Simulation summary

compound  system  functional  remark  result
Ge solute at the Ru(0001)∥bcc-Ta(110) CSL interface  1 solute per 0.76 nm², 6:5 surface unit cell match, twist angle 19.5°, Ta strain 0.2% and -1.8%  RPBE  the same calculation in r2SCAN missed its lab check; an idealized interface, with no sites tried inside the Ta; the conductor would break within itself first  Rice-Wang change in work of separation per solute atom, solute on the Ta fracture surface (negative if embrittling) -0.61 eV
Σ3 (111)[1-10] symmetric tilt CSL boundary in CsCl-type IrAl with Al substituted by Zr  A = 0.62 nm² per solute  PBEsol  not checked against measurements; the fracture surfaces are metastable  change in ideal work of separation per segregant atom, Rice-Wang thermodynamic model, segregant at its most favourable site on either fracture surface (negative if embrittling) 0.90 eV
interfacial Zn at coincident Rh(111)/TiN(001)  1 solute per 1.00 nm², 16:11 surface unit cell match, twist angle 4.3°, TiN strain 2.4% and -0.8%  r²SCAN  this method missed its lab check; an idealized interface, with no sites tried inside the TiN; the host has moments that may be an artifact  Rice-Wang change in work of separation per solute atom, solute on the Rh fracture surface (negative if embrittling) -0.36 eV; solute-induced change in work of separation, with the solute on the Rh side after fracture -0.06 J m⁻²
substitutional Ru (for Al) at the NiAl(110)‖BLG coincidence interface  one solute atom per 1.04 nm², matched at 9:20 surface cells, rotated by 30°, graphene strained by 0.8% and -1.2%  RPBE+D4  the same calculation in r2SCAN missed its lab check; an idealized interface, with no sites tried inside the graphene  Rice-Wang ΔW_sep per solute, solute retained on the cleaved NiAl surface (< 0 embrittling) -0.01 eV
interstitial N at the metastable form of the coincidence interface of Si-terminated NiSi2(111) with N-terminated TiN(111)  1 solute per 0.88 nm², 7:12 surface unit cell match, twist angle 10.9°, TiN strain -2.8% and -2.8%  PBEsol  the same calculation in r2SCAN missed its lab check; an idealized interface, with no sites tried inside the TiN; the clean interface may be only metastable; the fracture surfaces are metastable; the conductor would break within itself first  Rice-Wang ΔW_sep per solute, solute retained on the cleaved NiSi2 surface (< 0 embrittling) -0.39 eV
Mo at the Ru(0001)/N-terminated WC-type TaN(0001) coincidence interface  1 solute per 1.01 nm², 16:13 surface unit cell match, twist angle 13.9°, TaN strain 2.2% and 2.2%  PBEsol  the same calculation in r2SCAN missed its lab check; an idealized interface, with no sites tried inside the TaN; the fracture surfaces are metastable  Rice-Wang ΔW_sep per solute, solute retained on the cleaved TaN surface (< 0 embrittling) 0.29 eV
W at the coincidence interface of Cu(111) with Ta-terminated WC-type TaN(0001)  one solute atom per 0.66 nm², matched at 4:3 surface cells, rotated by 30°, TaN strained by -0.6% and -0.6%  RPBE  the same calculation in r2SCAN missed its lab check; an idealized interface, with no sites tried inside the TaN; the conductor would break within itself first  Rice-Wang ΔW_sep per solute, solute retained on the cleaved TaN surface (< 0 embrittling) 0.58 eV
P-doped Σ5 (210)[001] symmetric tilt grain boundary of bcc W  A = 0.90 nm² per solute  r²SCAN  only its sign was checked against measurements; may depend strongly on the coverage  change in ideal work of separation per segregant atom, Rice-Wang thermodynamic model, segregant at its most favourable site on either fracture surface (negative if embrittling) -1.67 eV; ΔW_sep (solute at its lowest-energy fracture-surface site) -0.30 J m⁻²
Al substituting for Ta at the (11-21) twin boundary in WC-type TaN  one solute atom per 0.66 nm²  RPBE  not checked against measurements  Rice-Wang change in cleavage work per impurity atom (negative when embrittling), impurity left in place on cleavage -1.78 eV
W substituting for Ru at the Σ7 (321)[-111] symmetric tilt grain boundary in CsCl-type RuAl  one solute atom per 1.00 nm²  RPBE  not checked against measurements  change in ideal work of separation per segregant atom, Rice-Wang thermodynamic model, segregant at its most favourable site on either fracture surface (negative if embrittling) -0.26 eV
Ar segregated to the coincidence interface between Cu(111) and Ru(0001)  1 solute per 0.72 nm², 13:12 surface unit cell match, twist angle 16.1°, Ru strain -2.7% and -2.7%  r²SCAN  this method missed its lab check; an idealized interface, with no sites tried inside the Ru; the conductor would break within itself first  Rice-Wang change in work of separation per solute atom, solute on the Cu fracture surface (negative if embrittling) -5.49 eV; solute-induced change in work of separation, with the solute on the Cu side after fracture -1.22 J m⁻²
Sn at the coincidence interface of Ru(0001) with Al-terminated α-Al2O3(0001)  1 solute per 0.76 nm², 3:1 surface unit cell match, twist angle 30°, Al2O3 strain -1.6% and -1.6%  RPBE  the same calculation in r2SCAN missed its lab check; an idealized interface, with no sites tried inside the Al2O3; the cell's two interfaces act on each other across the thin layer; a lower structure may exist; a lower, rearranged form isn't counted  Rice-Wang change in work of separation per solute atom, solute on the Ru fracture surface (negative if embrittling) -2.40 eV
Si at the coincidence interface of Ir(111) with Al-terminated α-Al2O3(0001)  one solute atom per 0.77 nm², matched at 3:1 surface cells, rotated by 30°, Al2O3 strained by -1.1% and -1.1%  RPBE  the same calculation in r2SCAN missed its lab check; an idealized interface, with no sites tried inside the Al2O3; the cell's two interfaces act on each other across the thin layer  Rice-Wang change in work of separation per solute atom, solute on the Ir fracture surface (negative if embrittling) 0.68 eV
Cr at the Rh/α-Al2O3 coincidence phase boundary, (111) plane of Rh against the Al-terminated (0001) plane of α-Al2O3  1 solute per 0.75 nm², 3:1 surface unit cell match, twist angle 30°, Al2O3 strain -2.2% and -2.2%  r²SCAN  this method missed its lab check; an idealized interface, with no sites tried inside the Al2O3; the cell's two interfaces act on each other across the thin layer; the host has moments that may be an artifact  Rice-Wang change in work of separation per solute atom, solute on the Rh fracture surface (negative if embrittling) -0.04 eV; solute-induced change in work of separation, with the solute on the Rh side after fracture -0.01 J m⁻²
Cu_Ru at the RuAl(110)//Ti(0001) CSL interface  1 solute per 1.26 nm², 10:18 surface unit cell match, twist angle 5.3°, Ti strain -2.2% and -4.2%  RPBE  the same calculation in r2SCAN missed its lab check; an idealized interface, with no sites tried inside the Ti; the conductor would break within itself first  Rice-Wang ΔW_sep per solute, solute retained on the cleaved RuAl surface (< 0 embrittling) -0.63 eV
Ta at the fcc Cu Σ9 (114)[1-10] symmetric tilt GB  A = 1.08 nm² per solute  PBEsol  only its sign in r2SCAN was checked against measurements  Rice-Wang change in cleavage work per impurity atom (negative when embrittling), impurity left in place on cleavage 0.58 eV
Ni at the coincidence interface of Cu(001) with TiN(001)  one solute atom per 0.83 nm², matched at 13:9 surface cells, rotated by 33.7°, TiN strained by 1.5% and 1.5%  RPBE  the same calculation in r2SCAN missed its lab check; an idealized interface, with no sites tried inside the TiN  Rice-Wang ΔW_sep per solute, solute retained on the cleaved TiN surface (< 0 embrittling) 1.57 eV
Zr at the Σ3 (112)[1-10] symmetric tilt grain boundary in fcc Rh  one solute atom per 0.71 nm²  RPBE  only its sign in r2SCAN was checked against measurements  Rice-Wang change in cleavage work per impurity atom (negative when embrittling), impurity left in place on cleavage 0.07 eV
interfacial Ti in the Rh(111)/N-TaN(0001) coincidence interface (N-terminated TaN, WC structure type)  1 solute per 1.00 nm², 16:13 surface unit cell match, twist angle 13.9°, TaN strain 1.5% and 1.5%  RPBE  the same calculation in r2SCAN missed its lab check; an idealized interface, with no sites tried inside the TaN; the fracture surfaces are metastable  Rice-Wang change in work of separation per solute atom, solute on the Rh fracture surface (negative if embrittling) 0.82 eV
Ru_Sc at the Al3Sc(111)//Ti(0001) CSL interface  1 solute per 0.87 nm², 1:4 surface unit cell match, twist angle 0°, Ti strain -1.6% and -1.6%  PBEsol  the same calculation in r2SCAN missed its lab check; an idealized interface, with no sites tried inside the Ti; the conductor would break within itself first  Rice-Wang change in work of separation per solute atom, solute on the Ti fracture surface (negative if embrittling) 2.22 eV
Hf at the Cu(111)/α-quartz SiO2(0001) coincidence interface with O-terminated SiO2  1 solute per 0.66 nm², 4:1 surface unit cell match, twist angle 0°, SiO2 strain 2.8% and 2.8%  r²SCAN  this method missed its lab check; an idealized interface, with no sites tried inside the SiO2; may depend strongly on the coverage; the conductor would break within itself first; the bare oxygen-rich face may have a lower form  Rice-Wang change in work of separation per solute atom, solute on the Cu fracture surface (negative if embrittling) 3.70 eV; solute-induced change in work of separation, with the solute on the Cu side after fracture 0.89 J m⁻²
F at the Σ11 (113)[1-10] symmetric tilt grain boundary in fcc Al  one solute atom per 0.93 nm²  RPBE  only its sign in r2SCAN was checked against measurements  change in ideal work of separation per segregant atom, Rice-Wang thermodynamic model, segregant at its most favourable site on either fracture surface (negative if embrittling) -1.44 eV
Cu on the Sc site at the coincidence interface between Al3Sc(111) and N-terminated TaN(0001) in the WC structure  1 solute per 0.87 nm², 1:4 surface unit cell match, twist angle 0°, TaN strain -1.6% and -1.6%  PBEsol  the same calculation in r2SCAN missed its lab check; an idealized interface, with no sites tried inside the TaN; the conductor would break within itself first; the fracture surfaces are metastable  Rice-Wang ΔW_sep per solute, solute retained on the cleaved TaN surface (< 0 embrittling) 0.80 eV
W substituting for Ti at the coherent interface of C54 TiSi2(001) with O-terminated α-quartz SiO2(0001)  one solute atom per 0.59 nm², matched at 1:1 surface cells, rotated by 0.1°, SiO2 strained by -2.9% and -3.4%, with a the shortest axis and c the longest  PBEsol  the same calculation in r2SCAN missed its lab check; an idealized interface, with no sites tried inside the SiO2; the conductor would break within itself first; the fracture surfaces are metastable; the bare oxygen-rich face may have a lower form  Rice-Wang ΔW_sep per solute, solute retained on the cleaved TiSi2 surface (< 0 embrittling) -0.23 eV